formula & space group & system & theory & remark & result \\
\hline
NbSe$_2$ & P6$_3$/mmc & lithium on the niobium site (Li$_\text{Nb}$) (site 1 of 2), substituted fraction x = 1/12 & r2SCAN+D3(BJ) & - & density of states within about 0.4 eV of the Fermi energy 0.599 states/eV per atom \\
Ru$_2$Co$_5$ & R$\bar{3}$m & (0001) facet, 14.2 Å thick layer & PBEsol & - & vacuum work function 5.33 eV \\
Y$_2$Pt$_6$P & C2/m & - & HSE06 & - & density of states within about 0.4 eV of the Fermi energy 0.280 states/eV per atom; isotropic shear modulus μ (Hill approximation) 59.26 GPa; Hill-averaged Young's modulus 160.1 GPa; Poisson's ratio (Voigt–Reuss–Hill average) 0.351 \\
Pd$_{15}$AuIn$_4$ & P4/mmm & - & r2SCAN & - & lattice parameter a 4.003 angstrom; unit cell dimension c 19.82 angstrom \\
La3Ni3Ge2 & Cmcm & (010) surface, 10.3 Å film & optB88-vdW & doubtful: it includes the strain energy of another functional's geometry & surface energy σ 1.17 J/m2 \\
scheelite-type LuVO$_4$ & - & germanium on the oxygen site (Ge$_\text{O}$), substituted fraction x = 1/16 & PBEsol+DMFT & - & maximum PM-phase persistent d-shell moment 1.948 μ_B; maximum equal-time d-shell moment 2.205 μ_B \\
stannite-type Cu2HgSnTe4 & - & Cu-site Be (BeCu), substituted fraction x = 1/8 & r2SCAN+SOC & doubtful: it includes the strain energy of another functional's geometry & ΔE$_{sub}$ 0.18 eV \\
GdRu$_4$Sn$_6$ & I$\bar{4}$2m & - & HSEsol & - & density of states within about 0.4 eV of the Fermi energy 0.428 states/eV per atom; spin polarisation near the Fermi level -2.07 %; largest on-site spin moment 7.130 μ_B \\
BaZn$_2$Sb$_2$ & - & thin (100)-oriented layer, thickness t ≈ 13 Å (ordered-cell indices), Hg substitution at the outermost Zn sites & HSE06 & - & vacuum work function 4.19 eV \\
In$_3$Ga$_3$STe$_5$ & Cm & - & HISS & - & calculated direct gap E$_g$,dir 1.539 eV; harmonic mean of the directional hole effective masses 0.337 m0 \\
PtAg$_3$ & R$\bar{3}$m & (11$\bar{2}$0) facet, 4.2 Å thick layer & r2SCAN+SOC & doubtful: it includes the strain energy of another functional's geometry & surface energy σ 1.38 J/m2 \\
V$_3$Ga$_2$ & - & thin (100)-oriented layer, approximately 10 Å thick, with In on the outermost Ga sites & HISS & - & density of states within about 0.2 eV of the Fermi energy 0.501 states/eV per atom \\